## Hf2Pt3Zn2 in C2/m
DFT (r2SCAN) results
abs. cross section per particle volume (small sphere in water, 400–700 nm): 18 μm²/μm³
abs. cross section per particle volume (small sphere in water, 700–1350 nm): 5.2 μm²/μm³

## Mg8NiAu2 in C2/m
DFT (r2SCAN) results
abs. cross section per particle volume (small sphere in water, 400–700 nm): 14 μm²/μm³
abs. cross section per particle volume (small sphere in water, 700–1350 nm): 3.8 μm²/μm³

## La3Pd4Zn2 in C2/m
DFT (r2SCAN) results
abs. cross section per particle volume (small sphere in water, 400–700 nm): 22 μm²/μm³
abs. cross section per particle volume (small sphere in water, 700–1350 nm): 5.6 μm²/μm³

## ScPd4CuGa2 in P4/mmm
DFT (r2SCAN) results
abs. cross section per particle volume (small sphere in water, 400–700 nm): 16 μm²/μm³
abs. cross section per particle volume (small sphere in water, 700–1350 nm): 9.4 μm²/μm³

## Ba2ZnIn3 in Cm
DFT (r2SCAN) results
abs. cross section per particle volume (small sphere in water, 400–700 nm): 13 μm²/μm³
abs. cross section per particle volume (small sphere in water, 700–1350 nm): 4.1 μm²/μm³

## Ca2RhIrN2 in Pmmm
DFT (r2SCAN) results
abs. cross section per particle volume (small sphere in water, 400–700 nm): 25 μm²/μm³
abs. cross section per particle volume (small sphere in water, 700–1350 nm): 8.3 μm²/μm³

## Ba2CuGa3Al4 in P-4m2
DFT (r2SCAN) results
abs. cross section per particle volume (small sphere in water, 400–700 nm): 12 μm²/μm³
abs. cross section per particle volume (small sphere in water, 700–1350 nm): 5.6 μm²/μm³

## BaAu9Bi2 in R-3m
DFT (r2SCAN) results
abs. cross section per particle volume (small sphere in water, 400–700 nm): 14 μm²/μm³
abs. cross section per particle volume (small sphere in water, 700–1350 nm): 5.1 μm²/μm³

## SrSnP in P4/nmm
r2SCAN+rVV10 results
abs. cross section per particle volume (small sphere in water, 400–700 nm): 22 μm²/μm³
abs. cross section per particle volume (small sphere in water, 700–1350 nm): 11 μm²/μm³

## AsTeSe3 in P21/m
r2SCAN+rVV10 results
abs. cross section per particle volume (small sphere in water, 400–700 nm): 10 μm²/μm³
abs. cross section per particle volume (small sphere in water, 700–1350 nm): 2.8 μm²/μm³

## ZrMnCo2Ir2Al2 in P-4m2
DFT (r2SCAN) results
abs. cross section per particle volume (small sphere in water, 400–700 nm): 8.7 μm²/μm³
abs. cross section per particle volume (small sphere in water, 700–1350 nm): 3.5 μm²/μm³

## ZrAgAl in Cmcm
DFT (r2SCAN) results
abs. cross section per particle volume (small sphere in water, 400–700 nm): 14 μm²/μm³
abs. cross section per particle volume (small sphere in water, 700–1350 nm): 3.9 μm²/μm³